First-principles data

Sn$_{2}$ZnIr$_{2}$Ti$_{2}$ (I$\bar{4}$2d, No. 122) by r2SCAN → calculated Kane energy at the minimum direct band gap 0.30 eV
ZrIn$_{2}$OF$_{4}$ (Pnma, No. 62) by r²SCAN+rVV10 → calculated Kane energy at the minimum direct band gap 2.79 eV
B$_{2}$O$_{3}$ (boric oxide) (C2, No. 5), gap: HSE06, wavelength: 200, thickness: 500 by r²SCAN+rVV10 → calculated Kane energy at the minimum direct band gap 0.07 eV
Nb$_{2}$O$_{2}$Cl$_{3}$F (C2, No. 5) by r²SCAN+rVV10 → calculated Kane energy at the minimum direct band gap 0.02 eV
Cu6W5S10Br6 (Cm) by r²SCAN+rVV10 → calculated Kane energy at the minimum direct band gap 0.00 eV
CuPt-ordered Ga2AsP (R3m) by r2SCAN → calculated Kane energy at the minimum direct band gap 3.93 eV
ordered Cs$_{0.5}$Rb$_{0.5}$Br$_{3}$ (P2$_{1}$, No. 4) by r2SCAN → calculated Kane energy at the minimum direct band gap 0.07 eV
CsAu (cesium auride) (Pm$\bar{3}$m, No. 221) by r²SCAN+rVV10 → calculated Kane energy at the minimum direct band gap 11.91 eV
AlMg$_{4}$NaP$_{4}$ (P$\bar{3}$m1, No. 164), gap: HSE06, wavelength: 589, thickness: 500 by r2SCAN → calculated Kane energy at the minimum direct band gap 0.04 eV
WOBr4 (I4) by r²SCAN+rVV10 → calculated Kane energy at the minimum direct band gap 1.57 eV, calculated offset of the absorption edge above E$_{g}$ 0.00 eV
Rb3Au3Sb2 (R-3m) by r²SCAN+rVV10 → calculated Kane energy at the minimum direct band gap 0.38 eV, calculated offset of the absorption edge above E$_{g}$ 0.33 eV
Nb$_{2}$Hg$_{3}$O$_{2}$F$_{8}$ (Cm, No. 8) by r²SCAN+rVV10 → calculated Kane energy at the minimum direct band gap 3.31 eV
NaSbO$_{2}$ (sodium antimonite) (C2/c, No. 15) by r²SCAN+rVV10 → calculated Kane energy at the minimum direct band gap 0.00 eV
TaHg$_{6}$Te$_{4}$F$_{9}$ (P3m1, No. 156) by r2SCAN → calculated Kane energy at the minimum direct band gap 0.62 eV
Ni$_{2}$CsTe$_{3}$ (P$\bar{3}$m1, No. 164) by r²SCAN+rVV10 → calculated Kane energy at the minimum direct band gap 0.42 eV, calculated offset of the absorption edge above E$_{g}$ 0.20 eV
Cs$_{2}$Si$_{2}$Se$_{5}$ (C2/c, No. 15) by r²SCAN+rVV10 → calculated Kane energy at the minimum direct band gap 0.00 eV
Cs$_{3}$P$_{7}$ (P4$_{1}$, No. 76) by r2SCAN → calculated Kane energy at the minimum direct band gap 0.14 eV
NaSnAs (P63mc) by r²SCAN+rVV10 → calculated Kane energy at the minimum direct band gap 2.45 eV, calculated offset of the absorption edge above E$_{g}$ 1.00 eV
Bi$_{3}$O$_{2}$SCl$_{3}$ (P4mm, No. 99), gap: HSE06, wavelength: 589, thickness: 500 by r²SCAN+rVV10 → calculated Kane energy at the minimum direct band gap 1.93 eV
YInP2 (P3m1), gap: HSE06, wavelength: 589, thickness: 500 by r²SCAN+rVV10 → calculated Kane energy at the minimum direct band gap 4.67 eV
Ca$_{2}$PCl (R$\bar{3}$m, No. 166) by r²SCAN+rVV10 → calculated Kane energy at the minimum direct band gap 1.01 eV
LiSbS$_{2}$ (C2/c, No. 15) by r²SCAN+rVV10 → calculated Kane energy at the minimum direct band gap 0.00 eV
Ni$_{3}$Cs$_{2}$S$_{4}$ (Fmmm, No. 69) by r²SCAN+rVV10 → calculated Kane energy at the minimum direct band gap 0.02 eV
CsF3 (R-3m) by r2SCAN → calculated Kane energy at the minimum direct band gap 0.00 eV
PtBr2F2 (Cmmm) by r²SCAN+rVV10 → calculated Kane energy at the minimum direct band gap 0.02 eV
Ga$_{3}$Rb (I$\bar{4}$m2, No. 119) by r2SCAN → calculated Kane energy at the minimum direct band gap 0.61 eV, calculated offset of the absorption edge above E$_{g}$ 0.19 eV
NbTiSbO$_{6}$ (P2$_{1}$/c, No. 14) by r2SCAN → calculated Kane energy at the minimum direct band gap 0.07 eV
ordered KMg$_{0.5}$Zn$_{0.5}$P (Ibam, No. 72) by r²SCAN+rVV10 → calculated Kane energy at the minimum direct band gap 0.00 eV, calculated offset of the absorption edge above E$_{g}$ 0.47 eV
Hg8Sb3O4F15 (P-1) by r2SCAN → calculated Kane energy at the minimum direct band gap 0.21 eV
CsMoO$_{6}$As (Fddd, No. 70) by r2SCAN → calculated Kane energy at the minimum direct band gap 0.00 eV
Pd$_{3}$K$_{2}$Te$_{4}$ (R$\bar{3}$m, No. 166), gap: HSE06, wavelength: 589, thickness: 500 by r²SCAN+rVV10 → calculated Kane energy at the minimum direct band gap 0.00 eV
Ge$_{2}$ON$_{2}$ (Cmc2$_{1}$, No. 36), gap: HSE06, wavelength: 589, thickness: 500 by r²SCAN+rVV10 → calculated Kane energy at the minimum direct band gap 1.42 eV